First-principles data

Compound & Space group & Case & Method & Remark & Result \\
\hline
Ba$_{2}$RuInO$_{6}$ & #225 & +0.5% biaxial strain parallel to (111) & B1WC & not the ground state & highest spin magnetic moment among all atomic sites 2.026 μB \\
Pb$_{2}$Be$_{4}$S$_{3}$Se$_{3}$ & #156 & lattice parameters set to Hg$_{2}$Be$_{4}$S$_{3}$Se$_{3}$ values & PET-MAD-S 1.6 (machine-learned potential) & - & lowest optical phonon frequency at Γ (imaginary shown as negative) -55.73 cm⁻¹ \\
HgO & P3221 & +4.5% biaxial strain in the (11-20) plane, other dimensions held & HSE06+D3(BJ) & without LO-TO splitting & ω$_{max}$(Γ) 654 cm⁻¹ \\
VRuSb & #216 & lattice parameters set to VFeSb values & PBE0 & - & calculated minimum direct band gap 2.642 eV \\